Crystal, Space group, System, Functional, Remark, Result
Ruddlesden-Popper Sr3Fe2O6(101) slab, -, 11.2 Å thick film, MS-PBEl, not the ground state, density of states N(E) averaged over approximately EF ± 0.2 eV 0.132 states/eV per atom; near-EF spin polarization -63.34 %; highest spin moment of any atom 3.913 μB
TaNb2Mo3, Amm2, -, PBEsol, -, formation energy from the elements -0.1 eV atom⁻¹
TiMoS2Se2, Pm, -, PBEsol+DMFT, -, largest paramagnetic-state d-shell local moment at long times 0.064 μB; largest instantaneous d-shell magnetic moment 1.759 μB
Co2Pd2Ni(11-20) slab, R3m, 7.8 Å thick film, PBEsol, -, net magnetization 1.0 μB per atom
Au4CuGa2(010) slab, Pbam, 12.0 Å thick film, PBEsol, -, specific surface energy 1.2 J m-2
InGa4AsSb4, Cm, "neutral vacant Ga site (Va_Ga) (site 4 of 4), supercell of 30 atoms", LDA, -, computed ε(lowest unoccupied) − ε(highest occupied) 0.000 eV
Zn6S2Se3Te, Cm, "neutral vacant S site (Va_S) (site 1 of 2), supercell of 36 atoms", vdW-DF-cx, -, computed widest DOS gap near the Fermi level EF 1.637 eV; computed ε(lowest unoccupied) − ε(highest occupied) 1.637 eV
CePtIn(10-10) slab, P-62m, 13.0 Å thick film, r2SCAN, doubtful: it includes the strain energy of another functional's geometry, specific surface energy 1.4 J m-2
SrMg2Cu2Sn2, R-3m, -, optB86b-vdW, -, density of states N(E) averaged over approximately EF ± 0.2 eV 0.237 states/eV per atom
D024 TiPt3, -, "Ti-site Mg (Mg_Ti) (site 2 of 2), 1/12 substitution", r2SCAN, -, density of states N(E) averaged over approximately EF ± 0.4 eV 0.455 states/eV per atom
Y2CuGa, -, "(110) film, about 7 Å thick, with Au for the outermost Ga", SOGGA, -, density of states N(E) averaged over approximately EF ± 0.2 eV 0.824 states/eV per atom
W2MoGe3Si3, Fmm2, "Si-site Al (Al_Si) (next to 1 Ge, 4 Mo, 4 Si and 1 W), 1/12 substitution", r²SCAN+SOC, doubtful: it includes the strain energy of another functional's geometry, ΔE_sub 0.0 eV